Simulation summary

formula	symmetry	system	theory	remark	electron affinity χ [eV]	expt.
ordered BiSbS1.5Te1.5	Cm	two-dimensional crystal, 2-layer slab	PBE+D3(BJ)	doubtful	5.32	-
SSeW	R3m	two-dimensional crystal, 2-layer slab	LDA+SOC	doubtful	4.94	-
MgO	F-43m	(110) surface, 9.8 Å film	HSE06@PBE	-	2.46	MgO (Fm-3m): electron affinity 1 eV
Al4Ga2Te3Se3	-	sheet	DFT (LDA)	doubtful	3.58	-
ordered TaAs0.5P0.5	-	thin film exposing the (11-20) face, ≈10 Å thick, As → Sb substitution at the outermost As sites	DFT-PBEsol	-	4.38	-
ordered InP0.6Sb0.4	R3m	(11-20) surface, t_film = 4.3 Å	PBE0	-	3.11	-
ordered Hf0.5Zr0.5O2	Pmmn	(100) surface, t_film = 5.4 Å	DFT (r2SCAN)	-	1.87	-
chalcopyrite copper aluminum diselenide	-	(110) surface, t_film = 7.9 Å	HSE03	-	3.87	-